DFT results

Crystal	Space group	Case	Functional	Remark	Result
Al4SbSe3	I4/mmm	-	mBEEF	-	density of states within about 0.2 eV of the Fermi level 0.350 states/eV per atom
rhombohedral Sn2Pd4MgSr	R-3m, #166	-	DFT-PBEsol	-	density of states within about 0.2 eV of the Fermi level 0.448 states/eV per atom
monoclinic Pt3Si	-	-1% (100) biaxial strain	DFT-r2SCAN	-	density of states within about 0.2 eV of the Fermi level 0.191 states/eV per atom; energy relative to the unstrained cell 2.840 meV/atom; mean in-plane stress, positive in tension -3.066 GPa
tetragonal SnAl6Ag	P4/mmm, #123	-	DFT (LDA)	doubtful	density of states within about 0.2 eV of the Fermi level 0.453 states/eV per atom
tetragonal LiPd8	I4/mmm, #139	with the lattice vectors of Pd8Cu	DFT-PBEsol	-	density of states within about 0.2 eV of the Fermi level 1.290 states/eV per atom; shear modulus (Hill average) 63.60 GPa; Young's modulus (Hill average) 170.5 GPa; elastic constant C11 286.0 GPa; elastic constant C12 96.46 GPa; elastic constant C13 151.9 GPa
monoclinic VMo2Se6	C2/m, #12	-	MGGAC	-	density of states within about 0.2 eV of the Fermi level 0.274 states/eV per atom; spin polarisation near the Fermi level 21.03 %; largest spin moment on one atom 1.106 μB
AlZr2C MAX phase	-	-	DFT-PBEsol	-	density of states within about 0.2 eV of the Fermi level 0.345 states/eV per atom; shear modulus (Hill average) 96.76 GPa; Young's modulus (Hill average) 233.2 GPa; elastic constant C11 274.3 GPa; elastic constant C12 67.69 GPa; elastic constant C13 67.51 GPa
rhombohedral MgIrSrBa	R3m, #160	-2.4% (0001) biaxial strain	OFR2	-	density of states within about 0.2 eV of the Fermi level 0.780 states/eV per atom
tetragonal Au4AgSc5	P4/mmm, #123	-	WC	doubtful	density of states within about 0.2 eV of the Fermi level 0.828 states/eV per atom
Hf3Fe	Cmcm	+1% biaxial strain in the (001) plane	DFT-PBEsol	-	density of states within about 0.2 eV of the Fermi level 1.113 states/eV per atom; energy relative to the unstrained cell 2.071 meV/atom; mean in-plane stress, positive in tension 1.611 GPa
Cr2N	I41/amd	-	DFT (LDA)	-	density of states within about 0.2 eV of the Fermi level 0.923 states/eV per atom
Rb2BaPtO4	I-4m2	-	r²SCAN+rVV10	doubtful: a missing or small moment may come from starting with too little spin, or none	density of states within about 0.2 eV of the Fermi level 1.388 states/eV per atom
monoclinic TiTaSe4	P2/m, #10	-	MS1	-	density of states within about 0.2 eV of the Fermi level 0.403 states/eV per atom
monoclinic In3AuCo2Ni4	Pm, #6	-	DFT-HSE06	-	density of states within about 0.2 eV of the Fermi level 0.335 states/eV per atom; spin polarisation near the Fermi level -13.62 %; largest spin moment on one atom 2.237 μB
Ru2NiAl3	P4/mmm	+1.6% uniaxial strain along [001]	AM05	-	density of states within about 0.2 eV of the Fermi level 0.558 states/eV per atom; energy relative to the unstrained cell 2.290 meV/atom; uniaxial stress, positive in tension 3.903 GPa
SbAl4PAs4	Imm2	at 4 GPa	DFT-PBEsol	-	density of states within about 0.2 eV of the Fermi level 0.300 states/eV per atom
orthorhombic AlMn3B4	Pmmm, #47	-	TM	-	density of states within about 0.2 eV of the Fermi level 0.351 states/eV per atom; spin polarisation near the Fermi level 14.42 %; largest spin moment on one atom 1.735 μB
trigonal Al3GaN3Sb	P3m1, #156	-	r²SCAN-L	-	density of states within about 0.2 eV of the Fermi level 0.135 states/eV per atom
monoclinic ordered ReOBr0.5Cl1.5	C2, #5	-	r²SCAN+rVV10	-	density of states within about 0.2 eV of the Fermi level 0.383 states/eV per atom
trigonal Fe6SiN2	P-31m, #162	under an applied pressure of 15 GPa	DFT-r2SCAN	-	density of states within about 0.2 eV of the Fermi level 0.661 states/eV per atom; spin polarisation near the Fermi level -24.75 %; largest spin moment on one atom 1.972 μB
Ru3Ag2NiAl2	P4/mmm	-	DFT-PBEsol	-	density of states within about 0.2 eV of the Fermi level 1.064 states/eV per atom; spin polarisation near the Fermi level -1.42 %; largest spin moment on one atom 1.133 μB
SrAg2Al2	P4/nmm	-	r²SCAN+rVV10+SOC	doubtful	density of states within about 0.2 eV of the Fermi level 0.480 states/eV per atom
Rh	Fm-3m	-1% biaxial strain in the (110) plane	OFR2	-	density of states within about 0.2 eV of the Fermi level 1.262 states/eV per atom; mean Fermi velocity 6.267 10⁵ m/s; energy relative to the unstrained cell 5.727 meV/atom; mean in-plane stress, positive in tension -6.420 GPa
orthorhombic Ge5Si4C	Imm2, #44	-0.5% (001) biaxial strain	DFT-r2SCAN	-	density of states within about 0.2 eV of the Fermi level 0.060 states/eV per atom; energy relative to the unstrained cell 0.582 meV/atom; mean in-plane stress, positive in tension -0.910 GPa